Calculated properties

Formula; Symmetry; Method; Result
monoclinic CrNi6Zn3; P2_1/m, No. 11; DFT-r2SCAN; ΔE_f -0.12 eV atom⁻¹
LaSi3; P63/mmc; DFT-r2SCAN; "V_zz at the La nucleus 3.83 ×10²¹ V/m²; quadrupole asymmetry parameter for lanthanum 0.00; La NQCC (absolute value) 19.1 MHz; highest zero-field quadrupole resonance frequency of the La nuclei 4.09 MHz; V_zz at the Si nucleus 2.69 ×10²¹ V/m²; quadrupole asymmetry parameter for silicon 0.30"